Computed values

* PbCsPS4 (Pnma, orthorhombic), (210) surface: r2SCAN+rVV10 surface formation energy 0.27 J m⁻²
* TbCu3S3 (R-3), (11-26) surface: r2SCAN surface formation energy 0.54 J m⁻²
* Sr2Ge3 (strontium germanide) (Cmcm, orthorhombic), (101) surface: r2SCAN surface formation energy 0.51 J m⁻²
* Nb4SiC3 (P63/mmc), (10-12) surface: r2SCAN+rVV10 surface formation energy 2.50 J m⁻²
* ScTaRu2 intermetallic (Fm-3m, cubic), (331) surface: PBEsol surface formation energy 2.76 J m⁻²
* Ag2HgSiSe2S2 (C2), (001) surface: r2SCAN+rVV10 surface formation energy 0.43 J m⁻²
* ZnCuAgGeTe4 (I-4, tetragonal), (114) surface: r2SCAN+rVV10 surface formation energy 0.53 J m⁻²
* Na2Ni3O6 (sodium nickel oxide) (C2/m, monoclinic), (131) surface: r2SCAN+U surface formation energy 0.70 J m⁻²
* CaTm2Te4 (calcium thulium telluride) (P2/m, monoclinic), (10-1) surface: r2SCAN surface formation energy 0.41 J m⁻²
* NaAlO2 (sodium aluminum oxide) (Pna21, orthorhombic), (100) surface: r2SCAN surface formation energy 1.42 J m⁻²
* In5Te6 (indium telluride) (C2/m, monoclinic), (10-1) surface: r2SCAN+rVV10 surface formation energy 0.38 J m⁻²
* cubic AlF3, (100) surface: r2SCAN (remark: may be polar) surface formation energy 2.87 J m⁻²